At the DFT (LDA) level, antipolar orthorhombic Pbca HfO2 (clamped to the polar phase's (011) plane at -3% biaxial strain, in its own lowest orientation) (remark: not checked against measurements) shows a ΔE relative to the polar Pca2_1 film of -21.0 meV per formula unit. According to PBEsol ΔSCF on r²SCAN+rVV10 geometries, a surface In atom (bonded to 3 P, and to S of the adsorbate; 0.4 Å below the adsorbate-free surface's top heavy atom) beside intact adsorbed EtSH on bare InP(110) (coverage 0.68 per nm²) (remark: its lab check passed, but had no case like this) has an In 3d5/2 binding energy shift relative to the substrate peak of 0.08 eV. At the r²SCAN+rVV10 level, α-cristobalite SiO2(101) (4.9 single silanols per nm²) with adsorbed Cr(CO)6 (coverage 0.61 per nm², intact) shows a minimum nonbonded O(ads)···H(surf) distance of 2.51 angstrom. At the LAK on r²SCAN geometries level, an O atom (neighbours Ga at 1.82 Å (which has 4 O), Ga at 1.91 Å (4 O), Ga at 1.92 Å (4 O); 1.84 Å from the defect) at an O vacancy (charge +2; the missing O was bonded to 1 In and 2 Ga; nearest metals Ga at 1.9 Å, Ga at 2.2 Å, In at 2.7 Å, Ga at 3.2 Å and Zn at 3.5 Å) in amorphous InGaZnO4 of low density (5.24 g/cm³) (remark: such values missed their lab check; a learned potential made the glass) shows a ¹⁷O quadrupolar coupling constant C_Q of 5.86 MHz and a η (EFG) of 0.13. At the LAK on r²SCAN geometries level, an O atom (neighbours Zn at 1.95 Å (which has 4 O), Zn at 2.07 Å (4 O), Zn at 2.08 Å (4 O), In at 2.11 Å (5 O); 2.44 Å from the defect) at an O vacancy (charge 0; the missing O was bonded to 3 In and 1 Zn; nearest metals In at 2.0 Å, In at 2.0 Å, In at 2.7 Å, Zn at 2.7 Å and Zn at 2.9 Å) in a-InZnO (In:Zn = 1:3) (remark: such values missed their lab check; a learned potential made the glass; it may ionize in a larger cell) shows a ¹⁷O quadrupolar coupling constant C_Q of 2.01 MHz and a η (EFG) of 0.13. According to transition-state theory on optB88-vdW//r²SCAN+rVV10, the reaction MoF6 → MoF5* + F* at a full inhibitor layer of aniline (bound by aniline → C6H6N* + ½ H2; 4.5 per nm²) on clean TiN(100) surface (1.78 nm² cell, gas at 10 Pa) (remark: not checked against measurements; from a constrained structure, not a true saddle; the rate leaves out the wait in a deeper state, so may be far too fast; the top may be a constrained point on the way into the layer; with estimated vibrations) has a lg(k_rev/s⁻¹), T = 400 °C of -3.3 and a log10 of the reaction probability per impingement at T = 400 °C of -7.6. According to DFT-r2SCAN, a pair made of F on the C site and P on the Si site in 4H-silicon carbide (P63mc) (4H polytype, charge 0, C1 symmetry, atom: the defect's P, with 3 C as neighbours) has an on-site IFC along the stiffest principal axis (rest of the lattice fixed) of 25.4 eV/Å², a middle eigenvalue of the on-site force-constant matrix with all other atoms held fixed of 20.4 eV/Å² and a smallest eigenvalue of the on-site force-constant matrix with all other atoms held fixed of 14.9 eV/Å². According to ωB97X-D3(BJ), gaseous CH3CH2SSiH2CH2SiH2CH3 has a μ_tot of 1.50 D. According to PW6B95-D3(BJ)//ωB97X-D3(BJ), the abstraction reaction NbBr5 + CH3 → NbBr4 + CH3Br in the gas phase (remark: the same calculation in ωB97M-V missed its lab check on transition metals' reaction enthalpies) has a ΔrH(298 K) of -85.1 kJ/mol. According to HISS, an O vacancy occupied by a single H atom in amorphous In-Ga-Zn-O (In:Ga:Zn = 3:1:1) (mean over sites) (remark: a learned potential made the glass; not checked against measurements; leaves out sites that trap nothing, so probably too deep for the whole film; some of its traps are shallow in r2SCAN, and may ionise in a larger cell) has a trap depth Ec − Et (+/-) of -0.75 eV and an Ec − E(+1/-1), both charge states taken after any downhill hop of -0.83 eV. According to DFT-r2SCAN, a H interstitial in zinc-blende Ge0.5Si0.5 (ordered model, charge +1) has a shortest H–Si interatomic distance of 1.56 angstrom, a shortest H–Ge interatomic distance of 1.68 angstrom, a distance from H to each of its 2nd to 4th closest Ge neighbours of 3.10 angstrom and a distance from H to each of its 2nd to 4th closest Si neighbours of 3.14 angstrom. At the PBEsol + non-self-consistent spin-orbit coupling on rescaled r²SCAN geometries level, a freestanding [100]-oriented nanowire, 0.46 nm in diameter, of molybdenum disilicide (I4/mmm) (4 atoms per repeat, as Mo2Si2, 300 K, current along the wire) (remark: not checked against measurements; functionals differ widely on its moments) shows a ballistic conductance Gb of 3.01 G₀, an area-specific ballistic conductance G_bal/A of 1.41 ×10¹⁵ S/m², a Sharvin conductance per unit area relative to the bulk value of 12.0 and a conductivity ratio σ/σ_bulk assuming equal, constant relaxation times of 13.9. At the r²SCAN+rVV10//rev-vdW-DF2 level, the reaction N2H4* + O* → NH2NH* + OH* on Mo(110) precovered with 10.7 O per nm² (1.12 nm² cell) (remark: the same calculation in rev-vdW-DF2 missed its lab check on clean surfaces' barriers; the layer has a lower arrangement that the search missed; the layer rearranges into a higher form than its reference, and a lower one may exist) shows an activation energy Ea (reference: reactants adsorbed separately) of 1.33 eV, a transition-state energy relative to the separately adsorbed products of 1.63 eV and a coverage-induced shift of the transition-state energy from its clean-surface value, both relative to the gas phase of 0.84 eV. At the PBE0-D3(BJ)//ωB97X-D3(BJ) level, the splitting of a free AlHCl molecule into neutral AlH and Cl fragments (remark: not checked against measurements) shows a BDE at 0 K of 3.77 eV. At the ωB97X-D3(BJ) level, the gas-phase silylation WH2Cp2 + SiH4 → WH(SiH3)Cp2 + H2 shows a molar activation entropy from infinitely separated reactants along the singlet reaction path at 1 bar and 298 K of -155.4 J/(mol K) and a zero-point energy correction to the activation enthalpy from separated reactants (singlet pathway) of -0.7 kJ/mol. According to ωB97X-D3(BJ), gaseous Sn(OtBu) (name: (tert-butoxo)tin) has a charge on the Sn atom from Hirshfeld population analysis (HPA) of 0.24 e, a Hirshfeld partial charge of the tert-butoxo ligand of -0.24 e, an integrated spin density on the Sn atom (Hirshfeld partitioning) of 0.90 and a spin population on t-BuO (Hirshfeld) of 0.10. At the transition-state theory on HSE06-D3(BJ)//r²SCAN+rVV10 level, the reaction Si3H8(g) + H* → SiH3* + Si2H6(g) (exchange with a surface group; the molecule's Si atom gives one of its own H atoms to the leaving group, and takes the surface's) at a surface Si atom on H-covered Si(111) (1.15 nm² cell) (remark: not checked against measurements; a higher saddle may lie on the way) shows a log rate (base 10, s⁻¹ per free site) with the gas at 1 Torr as the initial state, at 400 °C of -8.3, a log rate (base 10, s⁻¹ per free site) with the gas at 1 Torr as the initial state, at 600 °C of -6.0, a log rate (base 10, s⁻¹ per free site) with the gas at 1 Torr as the initial state, at 800 °C of -4.5, a log rate (base 10, s⁻¹ per free site) with the gas at 1 Torr as the initial state, at 1000 °C of -3.4, a log10 of the surface reaction rate constant in s⁻¹, starting from the adsorbed state, at 400 °C of -0.4 and a log10 of the surface reaction rate constant in s⁻¹, starting from the adsorbed state, at 600 °C of 2.6. At the DFT-HSE06 level, N_O in amorphous In-Ga-Zn-O (In:Ga:Zn = 10:1:1) (at an O site originally bonded to In at 2.07 Å, In at 2.10 Å, In at 2.16 Å) (remark: a learned potential made the glass; not checked against measurements, and a related check on crystals missed; one site in one model) shows a reaction energy ΔE for V_O (charge 0) + ½N2 → filled site (charge -1) with EF at the conduction band minimum (negative if favourable) of 1.60 eV and a reaction energy ΔE for V_O (charge +2) + ½N2 → filled site (charge -1) with EF at the conduction band minimum (negative if favourable) of 2.27 eV. According to CCSD(T)//ωB97X-D3(BJ), e + CF3OCF=CF2 → CF3OCFCF + F+ + 2e (dissociative ionization, gas phase) (parent molecule: perfluoro(methyl vinyl ether)) has a thermodynamic threshold energy at 0 K of 22.77 eV. At the r²SCAN-D4/SMD//B3LYP-D4 level, the formation of SiH3(OH) and GeFCl(OH)2 from HCl and GeF(OH)2(OSiH3) in aqueous solution (undissociated molecules at 1 mol/L in pure water, no explicit solvent) (remark: checked against only a few measurements) shows a Gibbs free energy of reaction at 25 °C of -27.4 kJ/mol. According to ωB97M-V/C-PCM//B3LYP-D4, Si–C bond scission by water in the low-k SiOCH cluster model Si(OSiH3)3–CH3 under aqueous conditions (3 further explicit waters, in pure water, an alternative to the lowest path found, associative path) (remark: this method missed its lab check) has a Gibbs free energy barrier at 25 °C (largest rise from the reactants or any preceding minimum) of 218.1 kJ/mol. At the DFT-PBEsol level, Ti-doped Rh Σ5 (310)[001] symmetric tilt grain boundary (fcc) (one solute atom per 0.91 nm²) (remark: the same calculation in r2SCAN missed its lab check) shows an E_seg at the most favorable segregation site, relative to a substitutional site in bulk Rh (negative if bound) of -0.17 eV. According to ωB97M-V/SMD//B3LYP-D4 with 12 explicit outer waters, the reaction [In(H2O)6]³⁺ + C5H10NO2S⁻ ⇌ [In(C5H10NO2S)(H2O)4]²⁺ + 2 H2O in aqueous solution (ligand, in any protonation state: L-methioninate) (remark: this method missed its lab check; the method's mean absolute error on like measurements is 1.8 log units) has a log K for binding at 25 °C of 7.6 and a standard molar Gibbs energy of reaction at 25 °C of -43.6 kJ/mol. According to ωB97M-V//ωB97X-D3(BJ), gaseous ReO2 (name: rhenium dioxide) (remark: the doublet is spin-contaminated, so the true gap may differ much) has an electronic energy of the S = 1/2 state relative to the S = 3/2 state of 0.24 eV. At the RPBE//rev-vdW-DF2 level, the reaction BF2* → BF* + F* on Ru(0001) shows an activation energy (Ea) relative to the adsorbed reactant state of 0.76 eV. At the scalar-relativistic ωB97M-V level, the isolated neutral Ru–Au diatomic system (lowest electronic state found, relative to the separate atoms) (remark: not checked against measurements) shows an energy relative to the separated atoms at R = 0.4 Å of 7857.4 eV, an energy relative to the separated atoms at R = 0.45 Å of 5460.3 eV, an energy relative to the separated atoms at R = 0.5 Å of 3890.3 eV, an energy relative to the separated atoms at R = 0.6 Å of 2129.4 eV, an energy relative to the separated atoms at R = 0.7 Å of 1229.6 eV and an energy relative to the separated atoms at R = 0.8 Å of 719.7 eV. At the ωB97M-V//ωB97X-D3(BJ) level, the gas-phase dissociation BHMe⁺ → BH + CH3⁺ (remark: not checked against measurements) shows a dissociation energy at 0 K of 6.46 eV. At the r²SCAN+rVV10 level, one NO molecule in organosilicate glass (SiCOH) with one methyl group to three Si (modelled as Si30C10O55H30) (at one cell's bottleneck, centred 1.45 Å from the nearest atom of the undisturbed glass, closest contact N to H 2.37 Å) (remark: not checked against measurements; the glass is a bond-switching model; the search can miss sites where the gas takes an electron or reacts; a lower site may be missing) shows a diffusion barrier (highest point on the lowest-barrier path through the glass, relative to the lowest-energy site) of 0.62 eV. At the r²SCAN+rVV10//rev-vdW-DF2 level, Mo((CH3)3CN)2(HN(CH3)2)(NH2) adsorbed on Mo/N-terminated β-Mo2N(001) (remark: the same calculation in rev-vdW-DF2 missed its lab check; the program warned about an electronic state) shows an E_form using solid Mo and CH4, NH3 and H2 gases as references of 3.92 eV. At the LAK on r²SCAN geometries level, an H atom (of a hydroxyl; nearest O at 0.979 and 1.88 Å; its O has Ga at 1.99 Å (which has 5 O), Zn at 2.01 Å (4 O), Zn at 2.18 Å (5 O)) at interstitial H (charge +1; as a hydroxyl; nearest metals Zn at 2.4 Å, Ga at 2.5 Å, Zn at 2.7 Å, Zn at 2.7 Å and Zn at 2.7 Å) in amorphous multicomponent oxide with In, Ga and Zn cations in a mole ratio of 1:1:4 (remark: such values missed their lab check, which had only other elements; a learned potential made the glass; includes a lasting rearrangement of the glass) shows a ²H QCC (C_Q) of 0.250 MHz and a η (EFG) of 0.01. According to PBEsol on rescaled r²SCAN geometries, a free-standing 2.95 nm thick (110) film of RuAl (Pm-3m) (14 atomic layers, with 7.9 H atoms/nm² adsorbed in an ordered layer on the top face, 300 K, current along [1-10]) (remark: not checked against measurements; a slightly lower magnetic state may exist) has a ballistic conductance per unit width at E − EF = -0.2 eV of 36.2 G₀/nm, a ballistic conductance per unit width at E − EF = -0.1 eV of 34.6 G₀/nm, a ballistic conductance per unit width at E − EF = +0.1 eV of 29.7 G₀/nm and a ballistic conductance per unit width at E − EF = +0.2 eV of 27.2 G₀/nm. At the PBEsol ΔSCF on HSE06 geometries level, a Si atom (bonded to 2 O at 1.64 to 1.68 Å and 2 Si at 2.35 to 2.37 Å; 2.4 Å from the defect's centre; 0.9 Å into the Si from the interface) at a Si vacancy (charge 0; 1.0 Å into the Si from the interface) in a stack of SiO2-on-silicon system with (110) substrate orientation (remark: atoms' shifts narrowly missed their lab check; one small model of the interface; atoms move off their sites; the frozen core made Si's shifts 12% too large in test molecules) shows a change in the same atom's Si 2p binding energy on introducing the defect of 0.94 eV, an initial-state part of the defect-induced Si 2p BE shift (same atom, with vs. without the defect) of 0.68 eV and a final-state (screening) contribution to the Si 2p binding energy shift relative to the same atom in the defect-free structure of 0.26 eV.